Computed values

a stack of MoSe2, MoSe2 and WSe2 (bottom to top) in AbA BcB AbA stacking (stacking notation starts at the bottom, capitals mark anions, common in-plane lattice imposed on the layers) was studied in r2SCAN+rVV10 (remark: not checked against measurements), where its lattice parameter equals 3.303 Å, its in-plane biaxial strain of the MoSe₂ layer equals 0.01 %, its in-plane biaxial strain of the WSe₂ layer equals -0.02 %, its interlayer binding energy per unit area per interface equals 21.62 meV/Å^2, its electrostatic potential step Δφ across the slab (vacuum above minus below) equals 35.1 mV and its out-of-plane polarization P_2D (positive upward) equals 0.311 pC/m. Within transition-state theory on optB88-vdW//r2SCAN+rVV10, the reaction C-H* + RuO4 → C-(RuO4·H)* at a full inhibitor layer of butylphosphonic acid (bound by BuPO3H2 + OH* → PC4H10O3* + H2O; 0.7 per nm²) on methylated amorphous SiO2 (a model of SiOCH), with 2.8 Si-CH3 and 1.4 OH per nm² (1.45 nm² cell, gas at 10 Pa) (remark: not checked against measurements; one patch of a glass that a learned potential made; the slab may have a lower form; with estimated vibrations) is found to have a common logarithm of the net per-site reaction rate in s⁻¹ at 150 °C, competition from other reactions ignored of -8.3, a common logarithm of the net per-site reaction rate in s⁻¹ at 250 °C, competition from other reactions ignored of -6.8 and a common logarithm of the net per-site reaction rate in s⁻¹ at 350 °C, competition from other reactions ignored of -7.2. Within r2SCAN ΔSCF, a Ga atom (neighbours O at 1.85, 1.89, 1.95 and 2.02 Å; H at 1.64 Å; nearest metal Ga at 3.17 Å; 1.64 Å from the defect) at interstitial H (charge -1; as H on metal; nearest metals Ga at 1.6 Å, Ga at 1.7 Å, Ga at 2.5 Å, Ga at 2.6 Å and Ga at 3.2 Å) in Ga₂O₃ with an amorphous structure (remark: not checked against measurements; a learned potential made the glass; usually not the lowest form at this charge; without the cell's charged background, about 0.2 eV higher per unit of positive charge) is found to have a ΔBE(Ga 2p) relative to the Ga mean in the defect-free film of -0.30 eV. Within LAK on r2SCAN geometries, an O atom (bonded to 4 Ga; 3.60 Å from the defect) at an O vacancy holding one H (charge -1; as H on metal; the missing O was bonded to 3 Ga; nearest metals Ga at 1.8 Å, Ga at 2.2 Å, Ga at 2.4 Å, Ga at 2.8 Å and Zn at 3.2 Å) in In-Ga-Zn oxide (amorphous, 1:4:1 metal atomic ratio) (remark: such values missed their lab check; a learned potential made the glass; it may ionize in a larger cell; metals trap two of the electrons, and in HSE06 such forms are almost never as stable as charge +1) is found to have a nuclear quadrupole coupling constant C_Q of ¹⁷O of 2.55 MHz. Within B2GP-PLYP-D3(BJ)//ωB97X-D3(BJ), dissociative ionization of gaseous Fe(CO)₃(PH₃) by electron impact to give Fe(CO)₃ + PH₃⁺ + 2 e⁻ (remark: not checked against measurements; a ground state's spin is unsure; spin-contaminated) is found to have a thermodynamic threshold (T = 0 K) of 10.77 eV. Within HSE, Pt₅InAs in P4/mmm, No. 123 (geometry optimized at the r²SCAN level) is found to have an a-axis ρ₀λ figure of merit in the constant-mean-free-path approximation of 55.0 ×10⁻¹⁶ Ω m², a ρ₀λ product along c (constant mean free path approximation) of 34.8 ×10⁻¹⁶ Ω m² and a product of bulk resistivity and electron mean free path ρ0λ (constant λ, conductivity averaged over directions) of 46.1 ×10⁻¹⁶ Ω m². Cl on Se's site beside a vacancy of Se across the layer in free-standing monolayer 2H-WSe2 was studied in rev-vdW-DF2, where its most stable charge state for EF at midgap equals 0.00 e. Within B3LYP-D4/C-PCM, the fourth intermediate in the aqueous cleavage of the Si-O bond of SiF3-OAs(OH)2 (a cluster model of arsenic-doped oxide) by OH⁻ (3 further explicit waters, etchant at 1 mol/L, associative path; at this point: adduct) is found to have a Si-O bond distance (bond to the leaving group) of 1.894 Å. Within r2SCAN+rVV10, the reaction SiH2Cl2(g) → SiHCl2* + H* (dissociative adsorption) at the two atoms of one dimer (bare Ge and bare Ge) on clean Si(001)-2×1 covered by a two-atomic-layer Ge overlayer (in-plane supercell area 2.36 nm²) is found to have a zero-point energy correction to the activation energy from the adsorbed state of -0.06 eV, a zero-point energy correction to the transition-state energy relative to the separated reactants of -0.04 eV, a zero-point vibrational contribution to ΔE_ads in the pre-reaction state of 0.01 eV and a ZPE correction to the reaction energy, separated reactants → product of 0.00 eV. Ta in place of one Co atom 2.1 Å below the Al/Co-terminated CoAl(110) surface was studied in r2SCAN+rVV10 on rescaled rev-vdW-DF2 geometries (remark: the same calculation in rev-vdW-DF2 missed its lab check on pure metals; the slab may have a lower magnetic state; reference state: run without spin, though it may be magnetic), where its segregation energy E_seg with respect to the same type of site at a depth of 4.1 Å (negative if this site is favoured) equals -1.73 eV. the first transition state in the aqueous cleavage of the Si-N bond of Si(OSi(OH)3)(OH)2-NHSiH3 (a cluster model of nitride with silica on it) by F⁻ (3 further explicit waters, etchant at 1 mol/L, associative path; at this point: Si-F forms) was studied in B3LYP-D4/C-PCM, where its Si-N bond distance (bond to the leaving group) equals 1.715 Å, its imag. freq. (abs. value) equals 155 cm-1, its interatomic distance r(Si-F) for the developing bond equals 2.207 Å and its attack angle relative to the bond to the leaving group equals 82 °. vacancy-compensated La-doped Pca2₁ Hf₀.₅Zr₀.₅O₂, La on 6.25% of cation sites and vacancies on 1.56% of O sites ((001) film, biaxial strain ε = -3%, one quasi-random cation arrangement in a Hf₁₅Zr₁₅La₂O₆₃ cell) was studied in LDA (remark: not checked against measurements), where its a equals 5.068 Å, its cell parameter b equals 4.872 Å and its c-axis length equals 5.178 Å. the product complex for the gas-phase ligand-exchange reaction SiBr₄ + AlH₃ → SiHBr₃ + AlH₂Br (S = 0) was studied in PBE0-D3(BJ)//ωB97X-D3(BJ) (remark: not checked against measurements), where its ΔH_298 with respect to the isolated reactants equals -115.1 kJ/mol. Within PBE0-D3(BJ), gaseous BiMe2(SMe) is found to have an electric dipole moment of 2.19 D, a HOMO level of -6.34 eV, a calculated HOMO-LUMO energy gap of 5.59 eV, an E_ZPVE of 290.1 kJ/mol, a standard absolute molar entropy, 298 K of 415 J/(mol K) and a strongest infrared absorption peak, harmonic wavenumber of 3061 cm-1. Within ωB97M-V/SMD//B3LYP-D4, the intermediate in the aqueous cleavage of the Si-C bond of Si(OH)F2-CH2SiH3 (a cluster model of SiC or SiCO) by acid hydrolysis with H3O⁺ (3 further explicit waters, etchant at 1 mol/L, associative path; at this point: adduct) (remark: a structure keeps a stray imaginary mode) is found to have a Si–C(leaving group) Wiberg bond index of 0.79, an IAO charge on the central Si atom of 1.90 e and an IAO charge on the leaving C of -1.13 e. Within GGA-PBEsol, anatase TiO₂ with 2 N_O + 1 O vacancy per 16 f.u. (stress-free Pm cell, most stable ordering found, in the frame of the ideal anatase cell with a ≤ b) (remark: not checked against measurements; an anion lies between two sites, so this means little; includes local shifts around the defects) is found to have a polar displacement parallel to a averaged over titanium sites of 0.000 Å, a mean Ti polar displacement ⟨ub⟩ of 0.038 Å, an average polar displacement of Ti along c of 0.031 Å and a point-charge polarization with formal ionic charges of 8.7 μC/cm2.